Simulation summary

evGW0@r2SCAN gives NaIrS₂ (P3m1) a computed E_gap of 1.92 eV. HSE12s predicts that GaSb₃As₄ (P3̄m1) has a computed E_gap of 0.00 eV. DFT-r2SCAN gives TaW₂MoAs₄ (Amm2) a computed E_gap of 0.00 eV. HSE06+D3 predicts that GaBr₂I (C2/m) (1 GPa) has a computed minimum direct band gap of 3.867 eV. r2SCAN+rVV10 predicts that AlSiTe (R3̄m) (remark: doubtful) has a κL along the c axis at 300 K of 2.083 W/m·K. mBEEF gives Zr3TaNi2 (Fmm2) a mean density of states in a window of roughly ±0.2 eV centred on EF of 0.913 states/eV per atom. DFT-PBEsol predicts that Li2Cd2BrCl5 (P1) has a volume per atom of 21.8 A^3/atom. DFT-PBEsol gives PbCd2ZnSe4 (Pm) a formation energy from the elements of -0.48 eV/atom. DFT-PBEsol gives BaLaAgS3 (Cmcm) a lowest zone-centre optic mode frequency (negative when imaginary) of 49.08 cm⁻¹, a one-third of the trace of the high-frequency dielectric tensor of 6.588 and a directionally averaged long-wavelength refractive index of 2.567. PET-OMAD-S+D3(BJ) (machine-learned potential) predicts that MgAgCl₃ (R3̄) (+1.5% (0001) biaxial strain) has a volume per atom of 20.8 A^3/atom. DFT-PBEsol gives BiInSb₂S₆ (Imm2) a lowest zone-centre optic mode frequency (negative when imaginary) of -103.6 cm⁻¹. HSEsol gives Ni3C (R-3c) (+1% biaxial strain in the (10-10) plane) a volume per atom of 9.3 A^3/atom. DFT-HSE06 gives Au₂AgIn₂Sn (P4̄m2) a computed E_gap of 0.00 eV. RPA@r2SCAN gives Ti3NiRh2 (P4/mmm) a formation energy from the elements of -0.61 eV/atom. MACE-MPA-0 (machine-learned potential) gives W₂Si₃C₅ (P3m1) an elastic tensor component C44 of 85.50 GPa, a Hill-averaged Poisson ratio of 0.269, a longitudinal wave velocity of the polycrystalline aggregate of 6.588 km s⁻¹, a polycrystalline transverse sound velocity of 3.703 km s⁻¹ and a Debye temperature from elastic constants of 545.4 K. DFT (LDA) predicts that GeHgSe₂ (R3m) (at the lattice parameters of SnHgSe₂) (remark: without LO-TO splitting) has a highest phonon wavenumber at q = 0 (without LO–TO splitting) of 213 cm⁻¹. optB88-vdW gives ordered Fe₂As₀.₅P₀.₅ (Imma) (remark: not the ground state) a mean density of states in a window of roughly ±0.4 eV centred on EF of 0.948 states/eV per atom, a spin polarisation of the electronic states near the Fermi level of -51.19 % and a maximum site-projected spin moment of 2.494 μB. DFT-PBEsol gives NiSn (P2₁3) (remark: without LO-TO splitting) a highest phonon wavenumber at q = 0 (without LO–TO splitting) of 195 cm⁻¹. MN15 predicts that ordered CdS₀.₂Se₀.₆Te₀.₂ (Imm2) has a computed minimum direct band gap of 2.303 eV. MACE-MPA-0 (machine-learned potential) predicts that ordered Mg₀.₅Cd₀.₂₅Hg₀.₂₅Se (I4̄) has an arithmetic mean of the Voigt and Reuss shear moduli of 15.32 GPa, an E_VRH of 40.86 GPa, a maximum zone-centre phonon frequency ω_max of the modelled cell of 253.6 cm⁻¹, a mixing enthalpy with respect to I4̄2d MgHgSe₂ and I4̄2d MgCdSe₂ of 0.259 meV per atom, a Hill-averaged Poisson ratio of 0.334 and a longitudinal wave velocity of the polycrystalline aggregate of 3.546 km s⁻¹. PET-MAD-S 1.6 (machine-learned potential) gives Mg₃Pb₄S₇ (R3̄m) (+2.25% uniaxial strain parallel to [0001]) a volume per atom of 22.8 A^3/atom. DFT-PBEsol gives K₂ThSnSeS₃ (Pm) a me* of 0.80 m_e. HSE06+D3 gives Hf₂PtS₆ (P3̄m1) a lowest zone-centre optic mode frequency (negative when imaginary) of 16.53 cm⁻¹. DFT-PBEsol gives CaPt₃Al₂ (P6/mmm) a formation energy from the elements of -1.02 eV/atom.